Calculated properties

Crystal & Space group & System & Functional & Remark & Result \\
\hline
diamond(100)-(2×1), with one H on each dimer atom, after replacing 11.9 H per nm² by F & - & reaction H(surface) + HF(g) → F(surface) + H2(g), 1.01 nm² cell & rev-vdW-DF2//r²SCAN+rVV10 & r2SCAN+rVV10 missed its lab check on metals & coverage-averaged reaction energy, 0 → this coverage 0.89 eV; mean energy of reaction for raising the coverage from 7.9 per nm² to this value 1.25 eV \\
clean GaAs (111)A substrate with the (2×2) surface structure & - & neutral Bi atom on As's site, 1.66 nm² cell & rev-vdW-DF2//r²SCAN+rVV10 & r2SCAN+rVV10 missed its lab check & layer-6-to-layer-2 fourfold-site segregation energy, negative if favourable -0.31 eV; sixth-to-second-layer segregation energy for the threefold site, negative if favorable -0.67 eV; segregation energy from the sixth to the fourth atomic layer, negative if favourable -0.10 eV \\
amorphous InGaZnO4 with 6.9 OH per nm² & - & F atom (in a molecule with no bond to the surface; bonded to Xe; accepting an H bond from O; one of 2 alike) of intact adsorbed XeF2, coverage 0.86 per nm² & r²SCAN ΔSCF on r²SCAN+rVV10 geometries & not checked against measurements; one small patch, and a learned potential made the glass; the surface is metastable, as it has a lower form; at best metastable, as a reacted form is lower; less sure, as electrons probably drifted into a level that the hole pulls down; a charge-transfer final state, so the main line may lie higher & F 1s binding energy shift relative to F bonded to Xe in gas-phase XeF$_{2}$ -1.32 eV; final-state contribution to the F 1s core-level shift relative to F bonded to Xe in gas-phase XeF$_{2}$ -1.85 eV \\
zinc blende aluminum arsenide & F-43m & O-for-As substitution, net spin 1 μB at charge 0 and 0 μB at charge -1 & DFT-r2SCAN & this method missed its lab check & E(0/-) - E$_{VBM}$ 1.26 eV; E$_{CBM}$ - E(0/-) 0.55 eV \\
MoCl$_{5}$* → MoCl$_{4}$* + Cl* on Mo(321) precovered with 7.2 Cl/nm² & - & 1.11 nm² cell & RPBE//rev-vdW-DF2 & this method puts whole depositions too far uphill; the layer rearranges into a higher form than its reference, and a lower one may exist; an adsorbed state may be short-lived; it may split as it lands & reaction energy E$_{rxn}$, non-interacting separate adsorbates -1.58 eV \\
baddeleyite-type hafnia & - & S-for-O substitution paired with an interstitial H atom, on the O site with 3 Hf neighbours at a mean 2.08 Å, net spin 0 μB at charge +3 and 1 μB at charge +2 & DD-r²SCAN & it has rearranged away from the named sites; a lower electronic state was found; one charge is never the lowest (negative U); such barriers missed their lab check, and real ones can be far lower & electron capture barrier from Marcus theory (initial charge state +3) 0.21 eV \\
atomic H adsorbed on Ru(10-15) precovered with 1.2 chd per nm² & - & 1.69 nm² cell, chd: 1,3-cyclohexadiene & RPBE//rev-vdW-DF2 & the same calculation in rev-vdW-DF2 missed its lab check on clean surfaces; the clean surface's cell may differ in width & E$_{ads}$ − E$_{ads}$(clean surface), positive if weaker 0.03 eV \\
H-terminated Ge(100)-(2×1) (one H per dimer atom) & - & etch step (*Ge)2(*GeH)GeCl + H2O(g) → (*Ge)2GeCl(OH) + *GeH2 (H2O breaking the Ge-Ge dimer bond), 1.28 nm² cell & rev-vdW-DF2//r²SCAN+rVV10 & r2SCAN+rVV10 missed its lab check on barriers & forward barrier from the adsorbed state 1.14 eV; energy of the transition state with respect to the infinitely separated reactants 0.85 eV; backward activation energy E$_{a}$,b 0.85 eV \\
alpha-quartz silica & P3$_{2}$21 & S-for-O substitution paired with an interstitial H atom, net spin 1 μB at charge 0 and 0 μB at charge -1, in a metastable form at charge 0 & DFT-HSE06 & one charge is never the lowest (negative U) & E(0/-) - E$_{VBM}$ 4.05 eV; E$_{CBM}$ - E(0/-) 3.77 eV \\
homogeneous gas-phase protolytic reaction between MoO$_{2}$(OH)Br and H$_{2}$O producing MoO$_{2}$(OH)$_{2}$ and HBr & - & - & ωB97X-D3(BJ) & - & Mo-O bond length in the first product (bond formed by the reaction) 1.87 Å; Mo-O Mayer BO (bond formed, product 1) 0.94; Hirshfeld charge of Mo in the first product 1.02 e; interatomic distance R(H-Br) of the newly created bond in the second product 1.42 Å; second-product Mayer bond order for the newly created H–Br bond 0.99 \\
first transition state for In–O bond cleavage in InF$_{2}$(H$_{2}$O)-OIn(OH)$_{2}$(H$_{2}$O) (In$_{2}$O$_{3}$ cluster model) by H$_{3}$PO$_{4}$ in water & - & 3 further explicit waters, etchant at 1 mol/L, a path on which the metal first binds the new group; at this point: In-O forms & B3LYP-D4/C-PCM & - & length of the In–O bond to the leaving group 2.105 Å; imaginary frequency magnitude 76 cm^-1; In-O distance (forming bond) 2.921 Å; angle between the forming bond and the leaving-group bond 80 degrees \\
TiO$_{2}$:Ga (rutile, 2 Ga_Ti + 1 V_O in 8 f.u.) & - & lowest arrangement found, (110) film clamped to the lattice of RuO2, space group P1 & DFT-PBEsol & not checked against measurements; for one orientation of the dopants; the film keeps a shear from its dopants' order & imposed in-plane lattice strain via the basal cell edge (+ = tensile) -2.78 %; in-plane strain imposed via lattice parameter c (positive = tensile) 4.24 % \\
corundum (aluminum oxide) & - & Si-for-Al substitution paired with an interstitial H atom, net spin 1 μB at charge -1 and 0 μB at charge -2, in a metastable form at charge -1 & DFT-HSE06 & it has rearranged away from the named sites & E(-/2-) - E$_{VBM}$ 6.43 eV; E$_{CBM}$ - E(-/2-) 1.69 eV \\
(110) face of zinc-blende ZnS covered with one H$_{2}$S per outermost zinc atom, with one in three molecules dissociated into SH and H & - & band of the free S-H stretch of hydrogen-bonded SH2 bonded to Zn (one mode per cell) at the reacting site after the step S-H* + HfCl4 → S-HfCl3* + HCl, 1.2 nm² cell & DFT-PBEsol & not checked against measurements; the product may have lower forms & surface-normal component of the infrared intensity per cell 0.1 km/mol \\
gas-phase ion-pair formation e⁻ + As(NEtMe)2(OH) → As(NEtMe)(OH)⁻ + NEtMe⁺ (rearranged) + e⁻ & - & - & B2GP-PLYP-D3(BJ)//ωB97X-D3(BJ) & not checked against measurements & thermochemical threshold E$_{th}$(0 K) 6.92 eV \\
F-43m InP containing 3.1×10²⁰ cm⁻³ of Ga_In defects (1.56% of In sites) & - & periodic array of neutral dopants, at the undoped r2SCAN+rVV10 lattice, no spin-orbit coupling & DFT-r2SCAN & the same calculation in HSE06 missed its lab check & calculated Δ(E$_{C}$ − E$_{V}$) on doping for the host-like band edges -0.013 eV \\